Ca2AgCu2 (space group C2/c), (010) surface, 8.4 Å film; r2SCAN+D3(BJ); electron work function: 3.11 eV
Ge2Hf3 (space group P4/mbm, no. 127), magnesium on the germanium site, 1/12 substitution; OFR2 (remark: doubtful: it includes the strain energy of another functional's geometry); substitution energy E_sub: 2.81 eV
AlLa2Mg (space group Fm-3m, no. 225); SevenNet-l3i5 (machine-learned potential); cell volume per atom: 29.0 Å3/atom
Ho2O3 (space group P-3m1); r2SCAN-L (remark: not the ground state); computed band-gap energy: 1.85 eV [expt.: Ho2O3 (Ia-3): band gap 5.3 eV]
Br4ClCs2GeI (space group I4mm, no. 107); DFT-HSE06; reciprocal of the direction-averaged inverse hole effective mass: 1.077 m_0; mixing energy relative to Cs2GeCl5I and Cs2GeBr5I in the I4mm structure: 1.035 meV atom⁻¹
MoN3Ta2 (space group P-6m2, no. 187), neutral nitrogen vacancy (next to 6 Ta), 24-atom supercell, referenced to the pure elements; DFT-PBEsol; ΔE_f: 4.31 eV
Mg2ScZn (space group P4mm), Cd substituting for Zn, 1 in 8; MACE-MPA-0 (machine-learned potential); substitution energy E_sub: 0.20 eV
IrMgPtTi(100) surface (space group I-4m2, no. 119), 8.3 Å thin film; DFT-HSE06 (remark: doubtful: it includes the strain energy of another functional's geometry); γ_surf: 2.21 J m-2